DFT results

| crystal | space group | theory | calculated smallest direct gap [eV] |
|---|---|---|---|
| In2BAlSb2P2 | #1 | DFT-PBEsol | 0.324 |
| AgMgRhH6 | #216 | hybrid DFT (HSE06) | 4.445 |